DFT results

We ran LAK on r²SCAN+rVV10 geometries on γ-InSe (R3m) with 2 at.% of the In sublattice occupied by Si (3.4×10^20 cm^-3) (bulk, supercell with neutral dopants, site next to 3 Se and 1 In in the lower (−z) half-layer, fixed undoped r2SCAN+rVV10 lattice, Wyckoff site symmetry 3m, spin-orbit coupling omitted) (remark: the same calculation in HSE06 missed its lab check; another form is close in energy, and other methods may prefer it; the sampled k-points may miss some valleys) and found that its electron optical mass is 0.356 m_0 and its bare plasma frequency ωp is 1.15 eV. We ran TASK on r²SCAN geometries on In2O3 (Ia-3) with P on 6.25% of the In sites (1.9×10²¹ cm⁻³) (periodic array of neutral dopants, site beside 6 O, at the undoped r2SCAN lattice, site symmetry 2, no spin-orbit coupling) (remark: the same calculation in HSE06 missed its lab check; the host is distorted throughout the cell) and found that its electron optical mass is 0.730 m_0 and its bare plasma frequency ωp is 2.69 eV. We ran HSE06 on r²SCAN geometries on α-Ga2O3 (R-3c) with H on 2.08% of the O sites (1.3×10²¹ cm⁻³) (periodic array of neutral dopants, at the undoped r2SCAN lattice, no spin-orbit coupling) (remark: this method missed its lab check; the mass is rough, as the band is strongly mixed) and found that its electron optical mass is 0.595 m_0 and its bare plasma frequency ωp is 1.73 eV. We ran LAK on r²SCAN+rVV10 geometries on P3̅m1 HfS2 with Ta at 1.7×10²¹ cm⁻³ on 11.1% of Hf sites (bulk layered structure, periodically repeated neutral impurities, r2SCAN+rVV10 lattice of the pure host, spin-orbit coupling not included) (remark: the same calculation in HSE06 missed its lab check; the mass is rough, as the band is strongly mixed) and found that its electron optical mass is 0.785 m_0 and its bare plasma frequency ωp is 1.71 eV. We ran r2SCAN on Mo-doped ZnO (P63mc, 6.25% of Zn sites substituted, 2.6×10²¹ cm⁻³) (periodic array of neutral dopants, undoped r2SCAN lattice, site symmetry m, no SOC) (remark: the same calculation in HSE06 missed its lab check; another form is close in energy, and other methods may prefer it) and found that its electron optical mass is 0.704 m_0 and its bare plasma frequency ωp is 2.28 eV. When BP (F-43m) with Sn on 6.25% of the B sites (2.7×10²¹ cm⁻³) (periodic array of neutral dopants, at the undoped r2SCAN lattice, no spin-orbit coupling) is calculated with LAK on r²SCAN geometries (remark: the same calculation in HSE06 missed its lab check), the electron optical mass is 0.453 m_0 and the bare plasma frequency ωp is 2.86 eV. When cubic In2O3 (space group Ia-3) in which Sb replaces 3.12% of the In atoms (9.5×10²⁰ cm⁻³) (neutral dopants periodically arranged on sites of symmetry -3 with 6-fold oxygen coordination, undoped lattice constants from r2SCAN, SOC omitted) is calculated with TASK on r²SCAN geometries (remark: the same calculation in HSE06 missed its lab check; another form is close in energy, and other methods may prefer it), the electron optical mass is 0.463 m_0 and the bare plasma frequency ωp is 2.39 eV. We ran TASK on r²SCAN geometries on crystalline BAs (F-43m) containing 6.25 S_As impurities per hundred As sites (2.3×10²¹ cm⁻³) (non-SOC calculation, ordered array of neutral impurities, host at its undoped r2SCAN lattice constants) (remark: the same calculation in HSE06 missed its lab check) and found that its electron optical mass is 0.400 m_0 and its bare plasma frequency ωp is 2.81 eV. When diamond (Fd-3m) with Sb on 3.12% of the C sites (5.5×10²¹ cm⁻³) (periodic array of neutral dopants, at the undoped r2SCAN lattice, no spin-orbit coupling) is calculated with LAK on r²SCAN geometries (remark: the same calculation in HSE06 missed its lab check), the electron optical mass is 0.509 m_0 and the bare plasma frequency ωp is 3.87 eV. We ran TASK on r²SCAN geometries on Hf-doped GaN (P63mc, 6.25% of Ga sites substituted, 2.7×10²¹ cm⁻³) (non-SOC calculation, ordered array of neutral impurities, host at its undoped r2SCAN lattice constants) (remark: the same calculation in HSE06 missed its lab check; the mass is rough, as the band is strongly mixed) and found that its electron optical mass is 0.689 m_0 and its bare plasma frequency ωp is 2.34 eV.